DFT results

With r²SCAN, we obtain for oxygen on the nitrogen site in La₃ZnN (R3̄c) (1 of 6 replaced) a D(E) averaged from about 0.4 eV below to about 0.4 eV above E_F of 0.614 states/eV per atom.
With r²SCAN, we obtain for the (100) surface plane of PtNi₃ (I4/mmm) (t_film = 5.4 Å) a magnetization M of 0.74 Bohr magnetons per atom.
Calculations on a neutral oxygen monovacancy in LiMnO₂ (Fddd) (32-atom host supercell) with r²SCAN yield a mean outward relaxation of the nearest neighbours around the defect of 0.082 Å and a maximum host-atom displacement Δr_max of 0.268 Å.
Calculations on ordered Sr₀.₅Ca₀.₅RhGe (P4mm) with r2SCAN+rVV10 yield a D(E) averaged from about 0.4 eV below to about 0.4 eV above E_F of 0.543 states/eV per atom.
With PBEsol, we obtain for a (101̄0)-cut slab of SrLaIn (thickness ~10 Å, Nd replacing the outermost La atoms) (remark: doubtful) a D(E) averaged from about 0.2 eV below to about 0.2 eV above E_F of 2.083 states/eV per atom, a spin polarization around the Fermi energy of 48.13 % and a highest spin magnetic moment among all atomic sites of 3.740 Bohr magnetons.
With vdW-DF-cx, we obtain for a neutral aluminum-on-zinc antisite in PtZn₂Al (P6₃/mmc) (vs. pure elements, 32 atoms/cell) (remark: doubtful: it includes the strain energy of another functional's geometry) an E_form of -0.39 eV.
Calculations on the (001) surface plane of BaSrGe₃ (Cmcm) (t_film = 10.5 Å) with optB88-vdW yield a D(E) averaged from about 0.2 eV below to about 0.2 eV above E_F of 0.406 states/eV per atom.
Calculations on the (100) surface of Hg3STe2 (I-4m2) (8.9 Å film) with TASK yield an ionization potential of 5.17 eV.
With BLYP, we obtain for a (001)-cut slab of RbTiSe₂ (ca. 8 Å thick, in the ordered crystal's own setting) a magnetization M of 0.25 Bohr magnetons per atom.
With PBEsol, we obtain for zinc on the nickel site (6-fold site) in CaCu5-type LaNi₅ (dopant: Zn, 10%) a unit-cell edge length a of 4.973 Å, a c-axis lattice parameter of 3.905 Å, an average of the 6 shortest interatomic distances from the doping site of 2.439 Å and a volume change per atom of 2.046 %.
Calculations on a neutral ruthenium monovacancy (next to 6 Ru, 6 Sc and 2 Ti) in Sc₅TiRu₆ (Cmmm) (vs. pure elements, 36 atoms/cell) with HSE06 (remark: doubtful: it includes the strain energy of another functional's geometry) yield an E_form of 1.99 eV.
With PET-OMAD-S (machine-learned potential), we obtain for ordered Hf₂.₅Ti₀.₅MoC₂N₂ (C2) a polycrystalline shear modulus in the Voigt-Reuss-Hill approximation of 155.9 GPa, a Young's modulus E in the Hill approximation of 387.2 GPa, an ω_max(Γ) of the simulation cell of 714.0 cm^-1, a mixing energy relative to Ti₃MoC₂N₂ and Hf₃MoC₂N₂ in the Imm2 structure of 13.83 meV atom⁻¹, a VRH Poisson's ratio of 0.242 and a v_L (polycrystal) of 6.298 km/s.
Calculations on F substituting for O (5-fold site) in RbLiCrO4 (P31c) (1 in 24) with vdW-DF-C09 yield a calculated max. energy gap near E_F of 2.762 eV.
With r²SCAN, we obtain for T′-La₂CuO₄ a D(E) averaged from about 0.4 eV below to about 0.4 eV above E_F of 0.143 states/eV per atom.
Calculations on LaY3O6 (R3) with HSE06 yield a calculated max. energy gap near E_F of 5.735 eV and a calculated HOMO-LUMO energy gap ΔE_HL of 5.735 eV.
With r²SCAN, we obtain for the (11-20) surface of Ba2Rh (P-3m1) (6.6 Å film) an average nearest-neighbor distance of 2.750 Å, a film thickness t from the outermost nuclear positions of 4.525 Å and a shortest interatomic distance d_min of 2.597 Å.